First-principles data

AlAg4Au (space group #65) was studied in EAM (force field) (remark: doubtful: it relaxed to a cell whose proportions differ from the given one's by over 8%), where its bulk elastic modulus equals 106 GPa.
GaCdAgTe3 (space group #8) was studied in r2SCAN+D3(BJ), where its effective mass of electrons equals 0.07 m_0.
Within MACE-MPA-0 (machine-learned potential), a substitutional palladium impurity at the nickel site (9-fold site) in Ni2Pt2TiHf2As4 (space group #6) (substitution level 1/6) is found to have a ΔE_sub of 0.13 eV.
Within LDA, a neutral Mg-on-Zr antisite in Mg2ZrO4 (space group Fd-3m) (28-atom cell) is found to have a total magnetic moment per cell of 1.999 μ_B and a largest atomic spin magnetic moment of 0.308 μ_B.
A substitutional scandium impurity at the yttrium site in GaIrY (space group #62) (substitution level 1/8) was studied in PBEsol, where its ΔE_sub equals 0.14 eV.
The (110) facet of IrScLiSb (space group #216) (11.3 Å thick layer) was studied in vdW-DF3-opt2, where its work function equals 2.90 eV.
Fe substituting for Ni (next to 8 Ni and 5 Si) in IrNi3Si2 (space group Pmc21) (1 in 12) was studied in PBEsol, where its DOS within ~0.4 eV of E_F equals 0.424 states/eV per atom, its spin polarisation near the Fermi level equals -23.12 %, its total magnetic moment per cell equals 1.834 μ_B and its largest atomic spin magnetic moment equals 1.768 μ_B.
Within M08-SO, γ-copper molybdate (remark: doubtful) is found to have a largest atomic spin magnetic moment of 0.834 μ_B.
α-Ga2O3 (space group R-3c) was studied in PBEsol, where its enthalpy of formation equals -1.93 eV atom⁻¹. When Ga2O3 (β, monoclinic, C2/m) is measured, the formation enthalpy is -1089.1 kJ/mol.
Within HSE06, TaNi6Cu5 (space group P2/m) is found to have a theoretical E_gap of 0.00 eV.
Within HSE06, the (100) facet of ordered In0.6Al0.4As0.2Sb0.8 (space group #5) (19.8 Å thick layer) is found to have a surface energy γ of 0.70 J m⁻².
Within HSE12s, a (100)-cut slab of Cu3TlSe2 (thickness t ≈ 14 Å) is found to have a conduction band minimum below the vacuum level of 3.66 eV.